DFT results

Calculations on the reaction HfCl4 → HfCl3* + Cl* at a full inhibitor layer of benzoic acid (bound by PhCOOH + OH* → C7H5O2* + H2O; 5.0 per nm²) on amorphous HfO₂ surface with an OH density of 6.7 nm⁻² (10 Pa gas pressure, 1.19 nm² cell) with transition-state theory on HSE06-D3(BJ)//r2SCAN+rVV10 (remark: not checked against measurements; a higher saddle may lie on the way; one patch of a glass that a learned potential made; with estimated vibrations) yield a Arrhenius activation energy of the reaction from the adsorbed state (250 °C) of 2.60 eV, a log10 of the rate constant of the reaction from the adsorbed state in s⁻¹ (250 °C) of -14.0, a log10 of the reverse rate constant in s⁻¹ (250 °C) of 10.0 and a log10 of the forward rate per site in s⁻¹, ignoring the reverse reaction (250 °C) of -22.3.